Calculated properties

At the r2SCAN meta-GGA level, an O atom (bonded to 2 In and 1 Zn; 3.61 Å from the defect) at interstitial H (charge +1; as a hydroxyl; nearest metals Ga at 2.3 Å, Zn at 2.6 Å, In at 2.8 Å, In at 2.9 Å and In at 3.0 Å) in amorphous InGaZnO4 (remark: such values missed their lab check; a learned potential made the glass; includes a lasting rearrangement of the glass) shows an oxygen-17 quadrupolar coupling C_Q of 4.03 MHz and an electric field gradient asymmetry parameter of 0.55.